First-principles data

crystal	case	theory	remark	Arrhenius E_a of the forward reaction at 250 °C [eV]	decadic logarithm of the rate constant for the forward step in s⁻¹ at 250 °C	log10 of the rate constant of the reverse reaction in s⁻¹ at 250 °C	Arrhenius activation energy for desorption of the gaseous product at 250 °C [eV]	lg(k_des/s⁻¹) for gaseous product desorption, T = 250 °C
amorphous Si3N4 with 4.3 NH2 and 4.3 NH per nm²	reaction C2F3O2* + H* → CHF3 + CO2* at a full inhibitor layer of CF3COOH (bound by CF3COOH + NH2* → C2O2F3* + NH3; 3.4 per nm²), 1.16 nm² cell	transition-state theory on ωB97M-V//r²SCAN+rVV10	r2SCAN+rVV10 missed its lab check on layers' densities and losses; its edge-sharing tetrahedra may be unusually reactive; one patch of a glass that a learned potential made; the slab has a lower form	3.06	-15.8	-19.3	0.37	11.9